DFT results

| compound | case | method | minimum Si-Ru distance from the solute [Å] | Bader charge of the Si solute [e] | Voronoi cell volume of the Si solute [Å3] |
|---|---|---|---|---|---|
| Si impurity at the (11-21) symmetric tilt boundary with [1-100] tilt axis in hexagonal close-packed Ru | most stable site, solute coverage of 1 atom per 0.84 nm² | DFT (r2SCAN) | 2.46 | 0.47 | 13.4 |